DFT-PBEsol run on interstitial O at the (8 -9 1 12)/(3 2 -5 -18) asymmetric grain boundary (64°) of hcp Ru, position 30 in the MLIP stability order of 159 sites (most stable = 1), coverage of 0.8 solute atoms per nm² (remark: not checked against measurements) finished: solute segregation energy with respect to the most stable solute site in bulk Ru (negative for attraction) = -1.93 eV